Computed values

* MnPt2Rh (Cmmm): DFT (r2SCAN) Pt-site V_zz 5.02 ×10²¹ V/m², η of the EFG at Pt 0.33
* Au3IrSr6 (P21/c): DFT (r2SCAN) Ir-site V_zz 2.41 ×10²¹ V/m², η of the EFG at Ir 0.80, absolute value of eQV_zz/h at the iridium nucleus 47.5 MHz, position of the highest-frequency peak in the iridium NQR spectrum 26.2 MHz
* MgSiY (P-62m): DFT (r2SCAN) Y-site V_zz 3.13 ×10²¹ V/m², η of the EFG at Y 0.30, Mg-site V_zz 0.56 ×10²¹ V/m², η of the EFG at Mg 0.76, absolute value of eQV_zz/h at the magnesium nucleus 2.67 MHz, position of the highest-frequency peak in the magnesium NQR spectrum 0.736 MHz
* Ge3Ir2Tb3 (Cmcm): DFT (r2SCAN) Ir-site V_zz 26.7 ×10²¹ V/m², η of the EFG at Ir 0.08, absolute value of eQV_zz/h at the iridium nucleus 527 MHz, position of the highest-frequency peak in the iridium NQR spectrum 264 MHz
* CuPt2Zn5 (I4/mmm): DFT (r2SCAN) Pt-site V_zz -2.58 ×10²¹ V/m², η of the EFG at Pt 0.00
* ZrFeIr (Imma): DFT (r2SCAN) Ir-site V_zz -21.2 ×10²¹ V/m², η of the EFG at Ir 0.23, absolute value of eQV_zz/h at the iridium nucleus 417 MHz, position of the highest-frequency peak in the iridium NQR spectrum 211 MHz
* IrNb2V (P42/mmc): DFT (r2SCAN) Ir-site V_zz -3.65 ×10²¹ V/m², η of the EFG at Ir 0.21, absolute value of eQV_zz/h at the iridium nucleus 71.9 MHz, position of the highest-frequency peak in the iridium NQR spectrum 36.2 MHz
* NiPd9Pt2 (P4/mmm): DFT (r2SCAN) Ni-site V_zz 3.13 ×10²¹ V/m², absolute value of eQV_zz/h at the nickel nucleus 12.3 MHz, position of the highest-frequency peak in the nickel NQR spectrum 6.14 MHz, Pt-site V_zz -1.71 ×10²¹ V/m², η of the EFG at Pt 0.00
* La6Au2N (P21/c): DFT (r2SCAN) Au-site V_zz 21.9 ×10²¹ V/m², η of the EFG at Au 0.26, absolute value of eQV_zz/h at the gold nucleus 289 MHz, position of the highest-frequency peak in the gold NQR spectrum 146 MHz
* BaF6Os (R-3): DFT (r2SCAN) Os-site V_zz -52.4 ×10²¹ V/m², η of the EFG at Os 0.00
* KPt6AgB2 (P6/mmm): DFT (r2SCAN) Pt-site V_zz -7.92 ×10²¹ V/m², η of the EFG at Pt 0.95
* AuHf4N2Zn (P-6m2): DFT (r2SCAN) Au-site V_zz -57.5 ×10²¹ V/m², η of the EFG at Au 0.00, absolute value of eQV_zz/h at the gold nucleus 760 MHz, position of the highest-frequency peak in the gold NQR spectrum 380 MHz
* CoIrMo2 (Pmm2): DFT (r2SCAN) Ir-site V_zz -4.90 ×10²¹ V/m², η of the EFG at Ir 0.67
* Mg3Ir2Al7 (C2/c): DFT (r2SCAN) Ir-site V_zz -4.59 ×10²¹ V/m², η of the EFG at Ir 0.74, absolute value of eQV_zz/h at the iridium nucleus 90.5 MHz, position of the highest-frequency peak in the iridium NQR spectrum 49.2 MHz
* La4PtSn3 (Pmm2): DFT (r2SCAN) Pt-site V_zz 20.2 ×10²¹ V/m², η of the EFG at Pt 0.16
* Ag2AuCsTe2 (C2/m): r2SCAN+rVV10 Au-site V_zz -23.1 ×10²¹ V/m², η of the EFG at Au 0.16
* AgIrTe4 (P2/m): r2SCAN+rVV10 Ir-site V_zz 7.94 ×10²¹ V/m², η of the EFG at Ir 0.13, absolute value of eQV_zz/h at the iridium nucleus 157 MHz, position of the highest-frequency peak in the iridium NQR spectrum 78.6 MHz
* BaPtAg (P-6m2): DFT (r2SCAN) Pt-site V_zz 18.3 ×10²¹ V/m², η of the EFG at Pt 0.00
* La5Y4Mg (P4/mmm): DFT (r2SCAN) Mg-site V_zz -0.08 ×10²¹ V/m², η of the EFG at Mg 0.00, absolute value of eQV_zz/h at the magnesium nucleus 0.387 MHz, position of the highest-frequency peak in the magnesium NQR spectrum 0.116 MHz
* Au2PdSc3 (P4/mmm): DFT (r2SCAN) Au-site V_zz -1.43 ×10²¹ V/m², η of the EFG at Au 0.00
* NdAuSb2 (P4/nmm): r2SCAN+rVV10 Au-site V_zz -2.02 ×10²¹ V/m², η of the EFG at Au 0.00, absolute value of eQV_zz/h at the gold nucleus 26.8 MHz, position of the highest-frequency peak in the gold NQR spectrum 13.4 MHz
* Al3GePd3Pt (R3): DFT (r2SCAN) Pt-site V_zz 1.76 ×10²¹ V/m², η of the EFG at Pt 0.00
* AgCl5HgRb (C2/c): r2SCAN+rVV10 Hg-site V_zz -51.4 ×10²¹ V/m², η of the EFG at Hg 0.06, absolute value of eQV_zz/h at the mercury nucleus 481 MHz, position of the highest-frequency peak in the mercury NQR spectrum 241 MHz
* AuBaLaSTe2 (Cmcm): r2SCAN+rVV10 Au-site V_zz -7.02 ×10²¹ V/m², η of the EFG at Au 0.13, absolute value of eQV_zz/h at the gold nucleus 92.9 MHz, position of the highest-frequency peak in the gold NQR spectrum 46.6 MHz